1. C7H13NO2S2 (space group No. 4): r²SCAN+rVV10 shifted to the HSE06 gap n∞ 1.72, clamped-ion dielectric permittivity ε(∞) 2.97, real refractive index (589 nm) 1.74, long-wavelength birefringence 0.079, birefringence (λ = 589 nm) 0.083, Abbe value 50